La3Li2Pb4 [C2/m] | DFT (r2SCAN) | theoretical E_gap with SO coupling 0.00 eV